A Ga atom (bonded to 4 O; 3.76 Å from the defect) at interstitial H (charge +1; as a hydroxyl; nearest metals Ga at 2.4 Å, Ga at 2.5 Å, Ga at 2.6 Å, In at 2.8 Å and Ga at 2.8 Å) in amorphous In-Ga-O with In:Ga = 1:5 was studied in r²SCAN (remark: such values missed their lab check; a learned potential made the glass), where its quadrupole coupling C_Q of ⁷¹Ga equals -20.2 MHz and its field-gradient asymmetry η equals 0.40. A Ga atom (neighbours O at 1.92, 1.93, 1.98 and 2.06 Å; H at 1.66 Å; nearest metal Zn at 2.88 Å; 1.66 Å from the defect) at an O vacancy holding one H (charge +1; as H on metal; the missing O was bonded to 1 In, 1 Ga and 1 Zn; nearest metals Zn at 2.0 Å, Ga at 2.0 Å, In at 2.9 Å, Ga at 3.1 Å and Ga at 3.2 Å) in non-crystalline In–Ga–Zn oxide with [In]:[Ga]:[Zn] = 1:2:1 was studied in HSE06 on r2SCAN geometries (remark: such values missed their lab check; a learned potential made the glass), where its quadrupole coupling C_Q of ⁷¹Ga equals -10.5 MHz and its field-gradient asymmetry η equals 0.36. Within HSE06 on r2SCAN geometries, a Ga atom (bonded to 4 O; 2.53 Å from the defect) at interstitial H (charge -1; as H on metal; nearest metals Ga at 1.6 Å, Ga at 2.0 Å, Ga at 2.5 Å, Ga at 3.1 Å and Zn at 3.4 Å) in amorphous Ga-Zn-O with Ga:Zn = 2:1 (remark: such values missed their lab check; a learned potential made the glass; usually not the lowest form at this charge; the sign means little, as η is near 1) is found to have a quadrupole coupling C_Q of ⁷¹Ga of 13.4 MHz. A Ga atom (bonded to 5 O; 3.37 Å from the defect) at interstitial H (charge +1; as a hydroxyl; nearest metals Zn at 2.5 Å, Ga at 2.5 Å, Zn at 2.5 Å, Zn at 2.6 Å and Ga at 2.8 Å) in amorphous Ga-Zn oxide (Ga:Zn = 1:1) was studied in r²SCAN (remark: such values missed their lab check; a learned potential made the glass; includes a lasting rearrangement of the glass), where its quadrupole coupling C_Q of ⁷¹Ga equals 10.8 MHz and its field-gradient asymmetry η equals 0.67. Within r²SCAN, a Ga atom (bonded to 4 O; to 5 O without the defect; 2.49 Å from the defect) at interstitial H (charge -1; as a hydroxyl; nearest metals Ga at 2.5 Å, Ga at 2.5 Å, In at 2.6 Å, In at 2.7 Å and In at 2.8 Å) in non-crystalline In–Ga–Zn oxide with [In]:[Ga]:[Zn] = 4:1:1 (remark: such values missed their lab check; a learned potential made the glass; the structure isn't a minimum in HSE06; metals trap two of the electrons, and in HSE06 such forms are almost never as stable as charge +1) is found to have a quadrupole coupling C_Q of ⁷¹Ga of -23.9 MHz and a field-gradient asymmetry η of 0.71. A Ga atom (bonded to 5 O; to 4 O without the defect; 2.35 Å from the defect) at interstitial H (charge -1; as a hydroxyl; nearest metals Ga at 2.4 Å, Ga at 2.6 Å, In at 2.7 Å, Ga at 2.9 Å and In at 2.9 Å) in amorphous In-Ga-O with In:Ga = 1:2 was studied in r²SCAN (remark: such values missed their lab check; a learned potential made the glass; metals trap two of the electrons, and in HSE06 such forms are almost never as stable as charge +1; includes a lasting rearrangement of the glass), where its quadrupole coupling C_Q of ⁷¹Ga equals 18.8 MHz and its field-gradient asymmetry η equals 0.54. Within r²SCAN, a Ga atom (bonded to 4 O; 3.70 Å from the defect) at an O vacancy holding one H (charge +1; as H on metal; the missing O was bonded to 3 Ga; nearest metals Ga at 1.8 Å, Ga at 2.2 Å, Ga at 2.3 Å, Ga at 3.1 Å and Ga at 3.6 Å) in amorphous form of Ga2O3 (remark: such values missed their lab check; a learned potential made the glass; the sign means little, as η is near 1) is found to have a quadrupole coupling C_Q of ⁷¹Ga of -13.0 MHz and a field-gradient asymmetry η of 0.93. Within HSE06 on r2SCAN geometries, a Ga atom (bonded to 4 O at 1.84 to 1.90 Å) (the lower in coupling of 2 such) in amorphous Ga-Zn-O with Ga:Zn = 5:1 (melt-quench model no. 7, without defects) (remark: such values missed their lab check; a learned potential made the glass; the sign means little, as η is near 1) is found to have a quadrupole coupling C_Q of ⁷¹Ga of 15.2 MHz. Within HSE06 on r2SCAN geometries, a Ga atom (bonded to 5 O at 1.85 to 2.09 Å) in non-crystalline In–Ga–Zn oxide with [In]:[Ga]:[Zn] = 2:3:1 (melt-quench model no. 7, without defects) (remark: such values missed their lab check; a learned potential made the glass) is found to have a quadrupole coupling C_Q of ⁷¹Ga of -22.8 MHz. A Ga atom (with a share of the trapped electrons; neighbours O at 1.88, 1.93 and 2.02 Å; nearest metal Zn at 2.65 Å; 1.6 Å from the defect) at an O vacancy (charge 0; the missing O was bonded to 1 In, 1 Ga and 1 Zn; nearest metals Zn at 1.6 Å, Ga at 1.6 Å, In at 2.2 Å, Ga at 3.2 Å and Ga at 3.7 Å) in non-crystalline In–Ga–Zn oxide with [In]:[Ga]:[Zn] = 3:2:1 was studied in LAK on r2SCAN geometries (remark: such values missed their lab check; a learned potential made the glass), where its quadrupole coupling C_Q of ⁷¹Ga equals 18.4 MHz and its field-gradient asymmetry η equals 0.75. Within HSE06 on r2SCAN geometries, a Ga atom (bonded to 4 O; 3.56 Å from the defect) at interstitial H (charge +1; as a hydroxyl; nearest metals Ga at 2.4 Å, Ga at 2.6 Å, In at 2.8 Å, In at 3.1 Å and Zn at 3.3 Å) in low-density non-crystalline InGaZnO4 (mass density 5.24 g/cm³) (remark: such values missed their lab check; a learned potential made the glass; includes a lasting rearrangement of the glass) is found to have a quadrupole coupling C_Q of ⁷¹Ga of -6.9 MHz. A Ga atom (bonded to 4 O; 2.91 Å from the defect) at an O vacancy with one H 2.1 Å away (charge -1; as H on metal; the missing O was bonded to 2 In and 1 Ga; the metals nearest to the vacant site are Ga at 1.6 Å, In at 2.0 Å, In at 2.2 Å, In at 3.7 Å and Ga at 3.7 Å) in amorphous In-Ga-O with In:Ga = 1:1 was studied in HSE06 on r2SCAN geometries (remark: such values missed their lab check; a learned potential made the glass; it may ionize in a larger cell; metals trap two of the electrons, and in HSE06 such forms are almost never as stable as charge +1), where its quadrupole coupling C_Q of ⁷¹Ga equals 19.8 MHz. Within r²SCAN, a Ga atom (bonded to 5 O at 1.87 to 2.04 Å) in amorphous In-Ga-O with In:Ga = 3:1 (melt-quench model no. 7, without defects) (remark: such values missed their lab check; a learned potential made the glass) is found to have a quadrupole coupling C_Q of ⁷¹Ga of 21.3 MHz and a field-gradient asymmetry η of 0.47. Within r²SCAN, a Ga atom (bonded to 4 O; 3.85 Å from the defect) at an O vacancy holding one H (charge -1; as H on metal; the missing O was bonded to 1 Ga and 2 Zn; nearest metals Zn at 1.4 Å, Ga at 1.6 Å, Zn at 2.3 Å, Zn at 3.2 Å and Zn at 3.3 Å) in amorphous Ga-Zn-O with Ga:Zn = 1:2 (remark: such values missed their lab check; a learned potential made the glass; metals trap two of the electrons, and in HSE06 such forms are almost never as stable as charge +1) is found to have a quadrupole coupling C_Q of ⁷¹Ga of -11.0 MHz and a field-gradient asymmetry η of 0.19. Within r²SCAN, a Ga atom (bonded to 4 O; 3.12 Å from the defect) at an O vacancy holding one H (charge -1; as H on metal; the missing O was bonded to 1 In, 1 Ga and 1 Zn; nearest metals Ga at 1.5 Å, In at 1.8 Å, Zn at 2.3 Å, In at 3.4 Å and Ga at 3.6 Å) in amorphous In-Ga-Zn oxide (In:Ga:Zn = 1:4:1) (remark: such values missed their lab check; a learned potential made the glass; metals trap two of the electrons, and in HSE06 such forms are almost never as stable as charge +1) is found to have a quadrupole coupling C_Q of ⁷¹Ga of -17.0 MHz and a field-gradient asymmetry η of 0.66. Within HSE06 on r2SCAN geometries, a Ga atom (bonded to 4 O at 1.83 to 1.89 Å) in non-crystalline In–Ga–Zn oxide with [In]:[Ga]:[Zn] = 1:3:6 (melt-quench model no. 7, without defects) (remark: such values missed their lab check; a learned potential made the glass) is found to have a quadrupole coupling C_Q of ⁷¹Ga of 8.7 MHz.